Computed values

According to DFT (PBE), BiSb (space group Pm-3m) (remark: doubtful) has an average DOS within approximately ±0.2 eV of the Fermi level of 0.625 states/eV per atom.

At the DFT (r2SCAN) level, Ba$_2$TiRuO$_6$ (space group Fm-3m) shows an average DOS within approximately ±0.2 eV of the Fermi level of 0.215 states/eV per atom, a degree of spin polarisation around E$_F$ of -100 % and a largest atomic spin magnetic moment of 1.125 μ_B.

According to SCAN, Lu$_2$MoN$_2$O$_2$ (space group P-6m2) has an average DOS within approximately ±0.2 eV of the Fermi level of 0.177 states/eV per atom and a largest atomic spin magnetic moment of 0.944 μ_B.

According to optB88-vdW, Au$_4$In$_7$Bi (space group Amm2) (+0.8% (100) biaxial strain) has an average DOS within approximately ±0.4 eV of the Fermi level of 0.362 states/eV per atom.

At the DFT (PBEsol) level, Cs$_2$CuYCl$_6$ (space group Fm-3m) shows an average volume per atom of 27.0 A^3/atom.

At the PBE+D3(BJ) level, 1T-NbTe2 (space group P-3m1) (+1.12% shear strain between [1-100] and [0001]) shows an average DOS within approximately ±0.2 eV of the Fermi level of 0.651 states/eV per atom, a mean carrier speed at the Fermi energy of 4.610 10⁵ m/s, an E(ε) − E(0) of 0.277 meV/atom and a shear stress component of 0.314 GPa.

At the PET-OMAD-S (machine-learned potential) level, CsCl (space group Pm-3m) (-3% biaxial strain in the (110) plane) shows a lowest Γ-point phonon frequency excluding acoustic modes (imaginary reported as negative) of 84.81 cm-1.

At the DFT (PBE) level, Sn$_2$GeTe$_3$ (space group P-3m1) (uniaxially strained by +2.4% along [1-100]) shows a computed bandgap of 0.00 eV.

At the PET-OMat-S (machine-learned potential) level, Li2SrGa2 (space group I4/mmm) (+2% biaxial strain in the (001) plane) shows an average volume per atom of 23.0 A^3/atom.

According to DFT (PBEsol), a 2D sheet of InCr$_3$O$_4$Cl$_4$ (remark: doubtful) has an E$_{vac}$ − E$_{VBM}$ of 5.48 eV.

According to DFT (r2SCAN), B$_2$NP (space group R3m) (at the lattice parameters of B$_2$NAs) has a computed bandgap of 0.88 eV.

At the DFT (PBEsol) level, ordered PbHf$_{0.5}$Zr$_{0.5}$O$_3$ (space group P4mm) (ε$_{biax}$ = +2% in the (100) plane, all other strains zero) shows an electron effective mass of 0.34 m₀.

At the TPSS level, cubic CdS (space group F-43m) (+3% (111) biaxial strain) shows an electron effective mass of 0.13 m₀. As measured, unstrained CdS (P63mc) has an electron mass of 0.2 m_e (at Γ).

At the SCAN level, ordered W$_{0.5}$Mo$_{0.5}$Ge$_{0.5}$Si$_{1.5}$ (space group Amm2) (remark: doubtful) shows an average DOS within approximately ±0.2 eV of the Fermi level of 0.075 states/eV per atom.

At the DFT (r2SCAN) level, Sn2Si4C5Ge (space group Pm) (+1.2% uniaxial strain along [100]) shows a lattice parameter along the a axis of 4.651 Å, a unit-cell parameter b of 3.176 Å, a cell length c of 10.82 Å, a calculated density of 5.015 g/cm³, an average nearest-neighbor distance of 1.989 Å and a shortest Sn–neighbor distance in the first coordination shell of 2.120 Å.

According to DFT (LDA), GeSe$_2$ (space group P-3m1) has an average DOS within approximately ±0.2 eV of the Fermi level of 0.284 states/eV per atom, a mean carrier speed at the Fermi energy of 3.451 10⁵ m/s, an arithmetic mean of the Voigt and Reuss shear moduli of 17.47 GPa, a Young's modulus (Voigt–Reuss–Hill average) of 45.40 GPa, a c$_{11}$ of 118.8 GPa and a c$_{12}$ of 44.38 GPa. In the lab, GeSe2 (amorphous) shows a shear modulus of 11 GPa and a Young's modulus of 27.5 GPa.